First-principles data

[transition-state theory on optB88-vdW//r2SCAN+rVV10] SiOCH, modeled as methylated amorphous SiO2 with 2.8 Si-CH3 and 1.4 OH per nm², reaction O-H* + Si2Cl6 → O-SiCl3* + SiHCl3, 1.45 nm² supercell, gas pressure 10 Pa (remark: r2SCAN+rVV10 missed its lab check on sticking probabilities; one patch of a glass that a learned potential made; the slab may have a lower form; with estimated vibrations): log10(r_net / s⁻¹) per site at 150 °C, competing reactions neglected = -11.7, log10(r_net / s⁻¹) per site at 250 °C, competing reactions neglected = -9.9, log10(r_net / s⁻¹) per site at 350 °C, competing reactions neglected = -8.6, log10(r_net / s⁻¹) per site at 450 °C, competing reactions neglected = -7.6
[transition-state theory on optB88-vdW//r2SCAN+rVV10] amorphous Si3N4 with 4.3 NH2 and 4.3 NH per nm², reaction N-H* + Ru(EtCp)2 → N-Ru(EtCp)* + EtCpH (Ru(EtCp)2 = bis(ethylcyclopentadienyl)ruthenium) at a full inhibitor layer of butylamine (bound by BuNH2 → C4H11N*; 1.7 per nm²), 1.16 nm² cell, gas at 10 Pa (remark: not checked against measurements; an unconfirmed saddle; its edge-sharing tetrahedra may be unusually reactive; one patch of a glass that a learned potential made; the slab has a lower form; with estimated vibrations): log10(r_net / s⁻¹) per site at 150 °C, competing reactions neglected = -15.7, log10(r_net / s⁻¹) per site at 250 °C, competing reactions neglected = -11.6, log10(r_net / s⁻¹) per site at 350 °C, competing reactions neglected = -9.8
[transition-state theory on r2SCAN+rVV10] amorphous Al2O3 surface bearing 7.2 OH groups per nm², reaction Mo(CO)6 → Mo(CO)5* + CO at a full inhibitor layer of benzotriazole (bound by benzotriazole + OH* → C6H4N3* + H2O; 3.6 per nm²), less one molecule per cell,, 1.11 nm² supercell, gas pressure 10 Pa (remark: not checked against measurements; one patch of a glass that a learned potential made; the slab has a lower form; with estimated vibrations): log10(r_net / s⁻¹) per site at 150 °C, competing reactions neglected = -9.7, log10(r_net / s⁻¹) per site at 250 °C, competing reactions neglected = -8.0, log10(r_net / s⁻¹) per site at 350 °C, competing reactions neglected = -6.8
[transition-state theory on rev-vdW-DF2//r2SCAN+rVV10] bare Ru(0001), reaction [C4H9S]* + RuCpEt(CO)2 → Et* + [C4H9S]Ru(C5H5)(CO)2 (RuCpEt(CO)2 = dicarbonyl(cyclopentadienyl)(ethyl)ruthenium) at a full inhibitor layer of butanethiol (bound by BuSH → C4H9S* + ½ H2; 5.7 per nm²), 1.57 nm² cell, gas at 10 Pa (remark: not checked against measurements; from a constrained structure, not a true saddle; the final products' energy is unknown; with estimated vibrations): log10(r_net / s⁻¹) per site at 150 °C, competing reactions neglected = -71.9, log10(r_net / s⁻¹) per site at 250 °C, competing reactions neglected = -58.8, log10(r_net / s⁻¹) per site at 350 °C, competing reactions neglected = -49.8
[transition-state theory on optB88-vdW//r2SCAN+rVV10] clean W(110) surface, reaction [C6H5N]H* + HfCp2Cl2 → [C6H5N]Hf(C5H5)2Cl* + HCl (HfCp2Cl2 = dichlorobis(cyclopentadienyl)hafnium) at a full inhibitor layer of aniline (bound by aniline → C6H6N* + ½ H2; 2.0 per nm²), 1.48 nm² supercell, gas pressure 10 Pa (remark: not checked against measurements; from a constrained structure, not a true saddle; with estimated vibrations): log10(r_net / s⁻¹) per site at 150 °C, competing reactions neglected = -0.6, log10(r_net / s⁻¹) per site at 250 °C, competing reactions neglected = -0.8, log10(r_net / s⁻¹) per site at 350 °C, competing reactions neglected = -0.9
[transition-state theory on r2SCAN+rVV10] amorphous HfO2 with 6.7 OH per nm², reaction O-H* + Hf(NMe2)4 → O-Hf(NMe2)3* + HNMe2 (Hf(NMe2)4 = tetrakis(dimethylamido)hafnium) at a full inhibitor layer of methanesulfonic acid (bound by MeSO3H + OH* → CH3SO3* + H2O; 4.2 per nm²), less one molecule per cell,, 1.19 nm² cell, gas at 10 Pa (remark: not checked against measurements; an unconfirmed saddle; one patch of a glass that a learned potential made; the reference layer relaxed to a lower form; the separated products may be too high; with estimated vibrations): log10(r_net / s⁻¹) per site at 150 °C, competing reactions neglected = -2.6, log10(r_net / s⁻¹) per site at 250 °C, competing reactions neglected = -3.5, log10(r_net / s⁻¹) per site at 350 °C, competing reactions neglected = -4.1